Simulation summary

formula  symmetry  system  theory  remark  result
HfZrO4  P21, monoclinic  zirconium-site germanium, atomically ordered alloy, each species in equilibrium with its pure elemental phase  r2SCAN with HSE06 band edges  not checked against measurements  ΔH_f (E_F = E_VBM + E_g/2) 6.99 eV; stable charge state q at midgap E_F 0.00 e
ZrO2  Pca21  interstitial Au, with the pure elements as reservoirs  HSE06  a lower state may be missing; not checked against measurements  ΔH_f (E_F = E_VBM + E_g/2) 6.82 eV; stable charge state q at midgap E_F 1 e; defect formation energy of the +4 charge state for E_F at the valence band edge -0.05 eV; defect formation energy of the +3 charge state for E_F at the valence band edge 0.39 eV; defect formation energy of the +1 charge state for E_F at the valence band edge 4.06 eV
ZnTe  -  tellurium-site oxygen, μ_i = μ_i(pure element) for every species  HSE06  not checked against measurements  ΔH_f (E_F = E_VBM + E_g/2) -0.39 eV; stable charge state q at midgap E_F 0.00 e; defect formation energy of the 0 charge state for E_F at the valence band edge -0.39 eV; defect formation energy of the -2 charge state for E_F at the valence band edge 3.42 eV
cubic BP  -  boron-site molybdenum, μ_i = μ_i(pure element) for every species  r2SCAN with HSE06 band edges  not converged with the cell's size; not checked against measurements  ΔH_f (E_F = E_VBM + E_g/2) 5.00 eV; stable charge state q at midgap E_F 0.00 e
alpha-SnO  P4/nmm, tetragonal  tin-site ruthenium, μ_i = μ_i(pure element) for every species  r2SCAN+rVV10 with HSE06 band edges  an unsure finite-size correction; not checked against measurements  ΔH_f (E_F = E_VBM + E_g/2) 3.21 eV; stable charge state q at midgap E_F 0.00 e
Si2ON2  Cmc21  Ca on Si's site, with the pure elements as reservoirs  rev-vdW-DF2 with HSE06 band edges  not converged with the cell's size; not checked against measurements  ΔH_f (E_F = E_VBM + E_g/2) 3.06 eV; stable charge state q at midgap E_F -2 e
Si  -  aluminum interstitial, μ_i = μ_i(pure element) for every species  rev-vdW-DF2 with HSE06 band edges  a lower state may be missing; not checked against measurements  ΔH_f (E_F = E_VBM + E_g/2) 2.59 eV; stable charge state q at midgap E_F 1 e
cubic SrTiO3  -  strontium-site copper, μ_i = μ_i(pure element) for every species  rev-vdW-DF2 with HSE06 band edges  not checked against measurements  ΔH_f (E_F = E_VBM + E_g/2) 7.00 eV; stable charge state q at midgap E_F 0.00 e
alpha-quartz GeO2  P3121, trigonal  germanium-site yttrium, μ_i = μ_i(pure element) for every species  r2SCAN with HSE06 band edges  not converged with the cell's size; not checked against measurements  ΔH_f (E_F = E_VBM + E_g/2) -2.27 eV; stable charge state q at midgap E_F -1 e
tungstenite (WS2)  P63/mmc, hexagonal  tungsten-site yttrium, μ_i = μ_i(pure element) for every species  rev-vdW-DF2 with HSE06 band edges  not checked against measurements  ΔH_f (E_F = E_VBM + E_g/2) 0.02 eV; stable charge state q at midgap E_F -1 e
bixbyite In2O3  Ia-3  Si on O's site, with the pure elements as reservoirs  rev-vdW-DF2 with HSE06 band edges  an unsure finite-size correction; not checked against measurements  ΔH_f (E_F = E_VBM + E_g/2) -1.16 eV; stable charge state q at midgap E_F 6 e
GaSb  -  gallium-site manganese, μ_i = μ_i(pure element) for every species  rev-vdW-DF2 with HSE06 band edges  an unsure finite-size correction; not checked against measurements  ΔH_f (E_F = E_VBM + E_g/2) 1.10 eV; stable charge state q at midgap E_F -1 e
rhombohedral Sb2Te3  -  antimony-site sodium, μ_i = μ_i(pure element) for every species  HSE06  an unsure finite-size correction; not checked against measurements  ΔH_f (E_F = E_VBM + E_g/2) -1.74 eV; stable charge state q at midgap E_F -2 e; defect formation energy of the -2 charge state for E_F at the valence band edge -1.31 eV
zinc-blende GeSi  F-43m  K on Ge's site, with the pure elements as reservoirs  r2SCAN with HSE06 band edges  not converged with the cell's size; not checked against measurements  ΔH_f (E_F = E_VBM + E_g/2) 4.75 eV; stable charge state q at midgap E_F -1 e
tetragonal HfO2  -  oxygen-site silicon, μ_i = μ_i(pure element) for every species  r2SCAN with HSE06 band edges  an unsure finite-size correction; not checked against measurements  ΔH_f (E_F = E_VBM + E_g/2) 2.25 eV; stable charge state q at midgap E_F 6 e
GeSi3  P-4m2, tetragonal  germanium-site iodine, atomically ordered alloy, each species in equilibrium with its pure elemental phase  rev-vdW-DF2 with HSE06 band edges  not checked against measurements  ΔH_f (E_F = E_VBM + E_g/2) 3.28 eV; stable charge state q at midgap E_F 1 e
rutile TiO2  -  manganese interstitial, μ_i = μ_i(pure element) for every species  r2SCAN with HSE06 band edges  a lower state may be missing; not checked against measurements  ΔH_f (E_F = E_VBM + E_g/2) -3.50 eV; stable charge state q at midgap E_F 4 e
B-Ta2O5  C2/c, monoclinic  tantalum-site phosphorus, μ_i = μ_i(pure element) for every species  r2SCAN with HSE06 band edges  not checked against measurements  ΔH_f (E_F = E_VBM + E_g/2) 4.10 eV; stable charge state q at midgap E_F 0.00 e
cuprite (Cu2O)  -  copper-site ruthenium, μ_i = μ_i(pure element) for every species  rev-vdW-DF2 with HSE06 band edges  not checked against measurements  ΔH_f (E_F = E_VBM + E_g/2) 2.37 eV; stable charge state q at midgap E_F 0.00 e
cubic AlP  -  sodium interstitial, μ_i = μ_i(pure element) for every species  rev-vdW-DF2 with HSE06 band edges  a lower state may be missing; not checked against measurements  ΔH_f (E_F = E_VBM + E_g/2) 1.14 eV; stable charge state q at midgap E_F 1 e
α-As2Te3  C2/m, monoclinic  arsenic-site germanium, 4i Wyckoff site, 6 Te neighbours, mean distance 2.87 Å, chemical potentials set to the elemental phases  rev-vdW-DF2 with HSE06 band edges  not checked against measurements  ΔH_f (E_F = E_VBM + E_g/2) 0.02 eV; stable charge state q at midgap E_F -1 e
wurtzite AlN  P63mc  Sr on Al's site, with the pure elements as reservoirs  rev-vdW-DF2 with HSE06 band edges  not converged with the cell's size; not checked against measurements  ΔH_f (E_F = E_VBM + E_g/2) 4.63 eV; stable charge state q at midgap E_F -1 e
wurtzite BeO  P63mc  C on Be's site, with the pure elements as reservoirs  HSE06  not checked against measurements  ΔH_f (E_F = E_VBM + E_g/2) 9.78 eV; stable charge state q at midgap E_F 2 e; defect formation energy of the +2 charge state for E_F at the valence band edge 0.21 eV; defect formation energy of the 0 charge state for E_F at the valence band edge 10.17 eV; defect formation energy of the -2 charge state for E_F at the valence band edge 21.92 eV; defect formation energy of the -3 charge state for E_F at the valence band edge 29.05 eV
cristobalite-like GeSe2  I-42d  As on Ge's site, with the pure elements as reservoirs  r2SCAN+rVV10 with HSE06 band edges  not checked against measurements  ΔH_f (E_F = E_VBM + E_g/2) 1.48 eV; stable charge state q at midgap E_F -1 e
Ge  -  substitutional chlorine, μ_i = μ_i(pure element) for every species  rev-vdW-DF2 with HSE06 band edges  an unsure finite-size correction; not converged with the cell's size; not checked against measurements  ΔH_f (E_F = E_VBM + E_g/2) 1.36 eV; stable charge state q at midgap E_F -1 e
rutile SnO2  P42/mnm, tetragonal  boron interstitial, μ_i = μ_i(pure element) for every species  rev-vdW-DF2 with HSE06 band edges  a lower state may be missing; an unsure finite-size correction; not checked against measurements  ΔH_f (E_F = E_VBM + E_g/2) -3.98 eV; stable charge state q at midgap E_F 3 e
4H-SiC  -  silicon-site gallium, Wyckoff position 2b, coordinated by 4 C at an average distance of 1.89 Å, chemical potentials referenced to the elemental phases (Δμ_i = 0)  HSE06  not checked against measurements  ΔH_f (E_F = E_VBM + E_g/2) 1.75 eV; stable charge state q at midgap E_F -1 e; defect formation energy of the 0 charge state for E_F at the valence band edge 2.98 eV; defect formation energy of the -1 charge state for E_F at the valence band edge 3.31 eV
CuAu-ordered GaAlAs2  P-4m2  interstitial Ti, an ordered alloy, with the pure elements as reservoirs  r2SCAN with HSE06 band edges  a lower state may be missing; not checked against measurements  ΔH_f (E_F = E_VBM + E_g/2) 1.33 eV; stable charge state q at midgap E_F 1 e
2H-WSe2  P63/mmc, hexagonal  hydrogen interstitial, μ_i = μ_i(pure element) for every species  HSE06  not checked against measurements  ΔH_f (E_F = E_VBM + E_g/2) 1.08 eV; stable charge state q at midgap E_F 1 e; defect formation energy of the +1 charge state for E_F at the valence band edge 0.33 eV; defect formation energy of the 0 charge state for E_F at the valence band edge 1.44 eV
3R-MoS2  R3m  Al on Mo's site, with the pure elements as reservoirs  r2SCAN+rVV10 with HSE06 band edges  not checked against measurements  ΔH_f (E_F = E_VBM + E_g/2) 2.78 eV; stable charge state q at midgap E_F -1 e
paratellurite (TeO2)  -  oxygen-site chlorine, μ_i = μ_i(pure element) for every species  r2SCAN with HSE06 band edges  not checked against measurements  ΔH_f (E_F = E_VBM + E_g/2) 1.75 eV; stable charge state q at midgap E_F 1 e
ferroelectric LiNbO3  R3c, rhombohedral  oxygen-site nitrogen, μ_i = μ_i(pure element) for every species  HSE06  not checked against measurements  ΔH_f (E_F = E_VBM + E_g/2) 4.82 eV; stable charge state q at midgap E_F -1 e; defect formation energy of the +4 charge state for E_F at the valence band edge -4.55 eV; defect formation energy of the -1 charge state for E_F at the valence band edge 7.43 eV